amorphous In-Zn-O with In:Zn = 1:5, O atom (of a hydroxyl; neighbours Zn at 1.99 Å (which has 4 O), Zn at 2.04 Å (4 O), Zn at 2.10 Å (5 O); H at 0.966 Å; 0.97 Å from the defect) at interstitial H (charge +1; as a hydroxyl; nearest metals Zn at 2.3 Å, Zn at 2.4 Å, Zn at 2.4 Å, Zn at 2.5 Å and Zn at 2.9 Å), spectral broadening 1 eV, measured ZnO peak used as the energy calibration standard / r2SCAN with half a core hole (remark: not checked against measurements; a learned potential made the glass; includes a lasting rearrangement of the glass) / σ$_{peak}$ (O K-edge absorption, 1st of 5 peaks) 1.03 Mb / σ$_{peak}$ (O K-edge, 2nd of 5 peaks) 1.01 Mb / O K-edge absorption cross section at the 3rd of 5 peaks 1.15 Mb / O K-edge XAS peak cross-section (peak 4 of 5) 0.84 Mb / O K-edge XAS peak cross-section (peak 5 of 5) 0.59 Mb
amorphous In-Ga-O with In:Ga = 1:2, O atom (neighbours Ga at 1.80 Å (which has 4 O), Ga at 1.92 Å (4 O), In at 2.22 Å (6 O); 3.12 Å from the defect) at an O vacancy (charge 0; the missing O was bonded to 3 Ga; nearest metals Ga at 1.5 Å, Ga at 1.6 Å, Ga at 2.6 Å, In at 3.1 Å and Ga at 3.4 Å), spectral broadening 1 eV, measured ZnO peak used as the energy calibration standard / r2SCAN with half a core hole (remark: not checked against measurements; a learned potential made the glass) / σ$_{peak}$ (O K-edge absorption, 1st of 3 peaks) 1.22 Mb / σ$_{peak}$ (O K-edge, 2nd of 3 peaks) 1.15 Mb / O K-edge absorption cross section at the 3rd of 3 peaks 0.50 Mb
amorphous Ga-Zn oxide (Ga:Zn = 5:1), O atom (neighbours Ga at 1.83 Å (which has 4 O), Ga at 1.92 Å (5 O), Ga at 2.05 Å (5 O)), defect-free, quenched sample 6, 1 eV broadening, energy scale calibrated to ZnO's measured peak / r2SCAN with a full core hole (remark: not checked against measurements; a learned potential made the glass) / σ$_{peak}$ (O K-edge absorption, 1st of 3 peaks) 1.29 Mb / σ$_{peak}$ (O K-edge, 2nd of 3 peaks) 0.56 Mb / O K-edge absorption cross section at the 3rd of 3 peaks 0.57 Mb
amorphous InGaZnO4 (cooled at 270 K/ps), O atom (neighbours Ga at 1.78 Å (which has 4 O), Zn at 1.89 Å (4 O), Zn at 1.96 Å (6 O); 3.32 Å from the defect) at an O vacancy (charge +2; the missing O was bonded to 1 Ga and 2 Zn; nearest metals Ga at 2.0 Å, Ga at 3.0 Å, Zn at 3.0 Å, Zn at 3.0 Å and Ga at 3.1 Å), 1 eV broadening, energy scale calibrated to ZnO's measured peak / LAK with a full core hole on r2SCAN geometries (remark: not checked against measurements; a learned potential made the glass; includes a lasting rearrangement of the glass) / σ$_{peak}$ (O K-edge absorption, 1st of 3 peaks) 0.75 Mb / σ$_{peak}$ (O K-edge, 2nd of 3 peaks) 1.07 Mb / O K-edge absorption cross section at the 3rd of 3 peaks 0.36 Mb
amorphous 1:4:1 indium-gallium-zinc oxide, O atom (neighbours Ga at 1.81 Å (which has 4 O), Zn at 1.92 Å (4 O), Zn at 1.97 Å (4 O); 2.63 Å from the defect) at an O vacancy (charge +2; the missing O was bonded to 2 Ga and 2 Zn; nearest metals Ga at 2.0 Å, Zn at 2.4 Å, Ga at 2.8 Å, Zn at 2.9 Å and Zn at 3.3 Å), spectral broadening 1 eV, measured ZnO peak used as the energy calibration standard / r2SCAN with a full core hole (remark: not checked against measurements; a learned potential made the glass) / σ$_{peak}$ (O K-edge absorption, 1st of 6 peaks) 1.02 Mb / σ$_{peak}$ (O K-edge, 2nd of 6 peaks) 0.83 Mb / O K-edge absorption cross section at the 3rd of 6 peaks 0.82 Mb / O K-edge XAS peak cross-section (peak 4 of 6) 0.79 Mb / O K-edge XAS peak cross-section (peak 5 of 6) 0.43 Mb / O K-edge XAS peak cross-section (peak 6 of 6) 0.51 Mb
amorphous Ga-Zn-O with Ga:Zn = 1:5, O atom (neighbours Ga at 1.85 Å (which has 4 O), Zn at 1.91 Å (4 O), Zn at 1.93 Å (4 O)), defect-free quenched configuration #2, spectral broadening 1 eV, measured ZnO peak used as the energy calibration standard / r2SCAN with half a core hole (remark: not checked against measurements; a learned potential made the glass) / σ$_{peak}$ (O K-edge absorption, 1st of 3 peaks) 0.89 Mb / σ$_{peak}$ (O K-edge, 2nd of 3 peaks) 1.32 Mb / O K-edge absorption cross section at the 3rd of 3 peaks 0.60 Mb
amorphous In-Zn-O with In:Zn = 5:1, O atom (neighbours Zn at 1.98 Å (which has 4 O), In at 2.08 Å (5 O), In at 2.15 Å (6 O)), defect-free quenched configuration #3, spectral broadening 1 eV, measured ZnO peak used as the energy calibration standard / r2SCAN with half a core hole (remark: not checked against measurements; a learned potential made the glass) / σ$_{peak}$ (O K-edge absorption, 1st of 3 peaks) 0.97 Mb / σ$_{peak}$ (O K-edge, 2nd of 3 peaks) 0.92 Mb / O K-edge absorption cross section at the 3rd of 3 peaks 0.46 Mb
amorphous In-Ga-O with In:Ga = 2:1, O atom (neighbours Ga at 1.97 Å (which has 4 O), In at 2.17 Å (5 O), In at 2.22 Å (6 O), In at 2.24 Å (5 O); 2.65 Å from the defect) at an O vacancy (charge 0; the missing O was bonded to 4 In; nearest metals In at 1.8 Å, In at 1.9 Å, In at 2.4 Å, In at 2.5 Å and Ga at 3.5 Å), spectral broadening 1 eV, measured ZnO peak used as the energy calibration standard / r2SCAN with a full core hole (remark: not checked against measurements; a learned potential made the glass) / σ$_{peak}$ (O K-edge absorption, 1st of 3 peaks) 1.57 Mb / σ$_{peak}$ (O K-edge, 2nd of 3 peaks) 0.56 Mb / O K-edge absorption cross section at the 3rd of 3 peaks 0.69 Mb